{"formula": "clean TiN(100) surface", "case": "reaction Ru(dmbd)(CO)3 → Ru(CO)3* + dmbd* (Ru(dmbd)(CO)3 = tricarbonyl(2,3-dimethylbutadiene)ruthenium) at a full inhibitor layer of ethanol (bound by EtOH → C2H5O* + ½ H2; 6.7 per nm²), simulation cell cross-section 1.78 nm²", "xc": "r²SCAN+rVV10", "remark": "not checked against measurements; from a constrained structure, not a true saddle", "ΔETS (vs. separated reactants) [eV]": 3.90, "activation barrier relative to the adsorbed state [eV]": 4.34, "ΔETS, inhibited minus uninhibited surface, each at its best site [eV]": 4.96}
{"formula": "gaseous CH3N(CH3)CCH", "case": "p = 10 Pa, p(N2) = 100 Pa", "xc": "unimolecular rate theory on PBE0-D3(BJ)", "remark": "the same calculation in ωB97M-V missed its lab check on main-group rates; faster routes may be missing", "log₁₀ k_uni,tot (s⁻¹), upper bound for one-step decomposition at T = 100 °C": -18.1, "log₁₀ k_uni,tot (s⁻¹), upper bound for one-step decomposition at T = 200 °C": -10.3, "log₁₀ k_uni,tot (s⁻¹), upper bound for one-step decomposition at T = 300 °C": -5.3, "log₁₀ k_uni,tot (s⁻¹), upper bound for one-step decomposition at T = 400 °C": -1.9, "lower bound on decomposition temperature T_dec, defined by a total one-step unimolecular rate of 0.01 s⁻¹ [°C]": 395}
{"formula": "bare InP(110)", "case": "surface In atom (bonded to 2 P, and to 2 O of the adsorbate; 0.2 Å below the adsorbate-free surface's top heavy atom) beside reacted O3 (split into 3 × O (on In and P)), coverage 0.68 per nm²", "xc": "r²SCAN on r²SCAN+rVV10 geometries", "remark": "other products may be lower", "Bader effective charge of indium in the ground state [e]": 1.16, "final-state partial charge on In from Bader analysis, including the charge of the core hole [e]": 1.36}
{"formula": "Ir4Ba3Ge16", "sg": "#139", "case": "r2SCAN-optimized geometry", "xc": "LAK + Boltzmann transport with a constant mean free path", "remark": "not checked against measurements", "relative resistivity change in a transverse magnetic field (orbital effect, averaged over three axes, B times mean free path of 100 T nm) [%]": 7.7, "relative resistivity change in a transverse magnetic field (orbital effect, averaged over three axes, B times mean free path of 1000 T nm) [%]": 160, "relative resistivity change from orbital motion in a longitudinal magnetic field, averaged over three axes at Bℓ = 100 T nm [%]": 3.5, "relative resistivity change from orbital motion in a longitudinal magnetic field, averaged over three axes at Bℓ = 1000 T nm [%]": 34}
{"formula": "hydroxylated monoclinic ZrO2(-111) facet bearing 4.5 bridging OH groups per square nanometer", "case": "reaction C2H3O2* + H2 → AcOH + H* at a full inhibitor layer of acetic acid (bound by AcOH + OH* → C2H3O2* + H2O; 4.5 per nm²), A = 1.33 nm², P = 10 Pa", "xc": "transition-state theory on rev-vdW-DF2//r²SCAN+rVV10", "remark": "r2SCAN+rVV10 missed its lab check on layers' densities and losses; with estimated vibrations", "Arrhenius activation energy of the gaseous product's desorption step, 250 °C [eV]": 1.19, "log10[k_des(product) (s⁻¹)] at 250 °C": 6.2}
{"formula": "gaseous [In(NHtBu)3]2", "xc": "PBE0-D3(BJ)", "closest In-N separation between the central atom and its ligands [Å]": 2.064, "longest In–N distance from central atom to ligand [Å]": 2.246, "intrinsic atomic orbital (IAO) charge of the central In atom [e]": 0.98, "QTAIM charge on the central In [e]": 1.64, "M–M distance, where M is the central atom [Å]": 3.305}
{"formula": "lone Nb atom on a substrate-free pristine hexagonal bilayer SiO2 membrane", "xc": "RPBE on r²SCAN+rVV10 geometries", "remark": "the same calculation in r2SCAN+rVV10 missed its lab check", "depth of the deepest binding site below the free-atom energy (positive if bound) [eV]": 0.74, "ETS − E_free atom for penetration through the sheet [eV]": 1.12}
{"formula": "amorphous InGaZnO4 quenched at 3 K/ps", "case": "O atom (bonded to 1 In, 1 Ga and 1 Zn at 1.80 to 2.16 Å), defect-free, melt-quenched sample 2", "xc": "r²SCAN", "remark": "such values missed their lab check; a learned potential made the glass", "oxygen-17 quadrupolar coupling C_Q [MHz]": 4.94, "ηQ": 0.32}
{"formula": "the gas-phase dissociation SnCl2(OH)2⁻ → SnCl2(OH)⁻ + OH", "xc": "ωB97M-V//ωB97X-D3(BJ)", "remark": "not checked against measurements", "dissociation energy D_0 [eV]": 1.82}
{"formula": "AlMe3 adsorbed on α-quartz SiO2(10-10) with 7.6 vicinal silanols per nm²", "case": "coverage 0.76 per nm², intact", "xc": "ωB97M-V//r²SCAN+rVV10", "remark": "the same calculation in r2SCAN+rVV10 missed its lab check; counts from the monomer, though the vapour can be largely dimers", "ΔE_ads (negative means binding) [eV]": -1.12}
{"formula": "single Mo adatom on Ta(110) with Zn in a quarter of its top layer", "xc": "GGA-PBEsol", "remark": "not checked against measurements; the added element's arrangement is assumed", "adatom migration barrier for hopping in the most favourable direction [eV]": 1.257, "activation energy for adatom exchange with a surface atom [eV]": 1.005}
{"formula": "gas-phase reaction SnCl(OH)3 → Sn(OH)3 + Cl", "xc": "ωB97M(2)//PBE0-D3(BJ)", "bond dissociation enthalpy, ΔH_298 [kJ mol⁻¹]": 367.8}
{"formula": "wurtzite AlN", "sg": "P63mc", "case": "vacancy of N, net spin 1 μB at charge 0 and 0 μB at charge -1", "xc": "HISS", "remark": "the spin is unsure", "offset ΔQ of the potential energy curve minima for charge states 0 and -1 [amu^½ Å]": 1.49, "ΔR_max between charge states 0 and -1 [Å]": 0.11}
{"formula": "CH2N* dissociation to CH2* + N* over the Ru/Si-terminated CsCl-type RuSi(110) slab", "xc": "harmonic transition-state theory on rev-vdW-DF2", "remark": "this method missed its lab check on barriers", "log10 of the forward rate constant in s⁻¹ at 200 °C": -8.7, "log10 of the forward rate constant in s⁻¹ at 300 °C": -4.9, "log10 of the forward rate constant in s⁻¹ at 400 °C": -2.2, "base-10 logarithm of the per-site reverse rate constant in s⁻¹ at 300 °C and unit coverages": 2.6}
{"formula": "gas-phase NH3 activation by Ru(CO)4 through oxidative addition to yield RuH(NH2)(CO)4", "xc": "transition-state theory with Eckart tunneling on CCSD(T)//ωB97X-D3(BJ)", "remark": "the same calculation in ωB97M-V missed its lab check on rates; may be far slower at low pressure; its basis overbinds saddles with such heavy atoms, so the barrier is probably too low", "log₁₀ of the second-order rate constant (cm³ molecule⁻¹ s⁻¹) in the infinite-pressure limit at 100 °C": -24.1, "log₁₀ of the second-order rate constant (cm³ molecule⁻¹ s⁻¹) in the infinite-pressure limit at 200 °C": -21.9, "log₁₀ of the second-order rate constant (cm³ molecule⁻¹ s⁻¹) in the infinite-pressure limit at 300 °C": -20.4, "log₁₀ of the second-order rate constant (cm³ molecule⁻¹ s⁻¹) in the infinite-pressure limit at 400 °C": -19.3}
{"formula": "amorphous Ga-Zn-O with Ga:Zn = 5:1", "case": "Ga atom (bonded to 5 O; 3.21 Å from the defect) at an O vacancy (charge 0; the missing O was bonded to 3 Ga; nearest metals Ga at 1.4 Å, Ga at 1.5 Å, Ga at 2.1 Å, Ga at 3.2 Å and Ga at 3.3 Å)", "xc": "HSE06 on r²SCAN geometries", "remark": "such values missed their lab check; a learned potential made the glass", "⁷¹Ga C_Q [MHz]": 22.6}